Computed values

bare Ru(0001), methoxo(methyl)bis(methylcyclopentadienyl)hafnium adsorbed on a full inhibitor layer of ethanol (bound by EtOH → C2H5O* + ½ H2; 5.7 per nm²), 1.57 nm² cell by r2SCAN+rVV10 => shortest distance from the molecule's O to an inhibitor's H 2.46 Å, height of the precursor's Hf above the undisturbed layer's top heavy atom 3.3 Å, net Bader charge of the adsorbed molecule 0.00 e
3C-GaP, O_P–Zn_Ga pair, total magnetic moment 0 μB for q = 0 and 1 μB for q = -1 by HISS (remark: one charge is never the lowest (negative U); this method missed its lab check) => transition level above valence band (0/-1) 2.27 eV, transition level below conduction band (0/-1) 0.27 eV